Crystal & System & Theory & Remark & Ga 1s binding energy shift without final-state effects, relative to the Ga average in the defect-free film [eV] & Defect-induced initial-state shift in the Ga 1s binding energy of the same atom [eV] \\
\hline
a-In-Ga-O (cation ratio In:Ga = 2:1) & Ga atom (bonded to 4 O; 3.46 Å from the defect) at interstitial H (charge -1; as H on metal; nearest metals In at 1.8 Å, In at 2.3 Å, Ga at 2.5 Å, In at 3.2 Å and Ga at 3.5 Å) & DFT-r2SCAN & not checked against measurements; a learned potential made the glass; usually not the lowest form at this charge; without the cell's charged background, about 0.2 eV higher per unit of positive charge; with the core hole its sign may differ & 0.01 & -0.01 \\
a-In-Ga-O (cation ratio In:Ga = 1:1) & Ga atom (with a share of the trapped electrons; neighbours O at 1.89, 1.92 and 1.94 Å; nearest metal In at 2.60 Å; 1.66 Å from the defect) at an O vacancy with one H 2.1 Å away (charge -1; as H on metal; the missing O was bonded to 3 Ga; the metals nearest to the vacant site are Ga at 1.7 Å, In at 1.7 Å, Ga at 2.7 Å, Ga at 3.3 Å and Ga at 3.4 Å) & DFT-r2SCAN & not checked against measurements; a learned potential made the glass; metals trap two of the electrons, and in HSE06 such forms are almost never as stable as charge +1; includes a lasting rearrangement of the glass; without the cell's charged background, about 0.2 eV higher per unit of positive charge; with the core hole its sign may differ & 0.37 & -0.09 \\
amorphous Ga-Zn oxide (Ga:Zn = 2:1) & Ga atom (neighbours O at 1.87, 1.90, 1.92, 1.95 and 2.09 Å; nearest metal Ga at 2.94 Å; 2.3 Å from the defect) at interstitial H (charge +1; as a hydroxyl; nearest metals Ga at 2.3 Å, Zn at 2.5 Å, Zn at 2.5 Å, Ga at 2.9 Å and Ga at 3.1 Å) & DFT-r2SCAN & not checked against measurements; a learned potential made the glass; without the cell's charged background, about 0.2 eV higher per unit of positive charge; with the core hole its sign may differ & 0.16 & 0.65 \\